Computed values

formula; system; theory; remark; Ti 2p core-level shift relative to the same atom in the defect-free structure [eV]
TiN(001)/a-HfO2/TiN(001) MIM structure; "Ti atom (bonded to 1 O at 1.89 Å and 6 N at 2.07 to 2.33 Å; bonded to the added O; 2.1 Å into the electrode from the electrode's outer plane) at interstitial O (3.2 Å into the electrode from the electrode's outer plane) in a stack"; LAK ΔSCF on r2SCAN geometries; "atoms' shifts narrowly missed their lab check; one small model of the interface; the stack has a lower, rebuilt form"; 0.25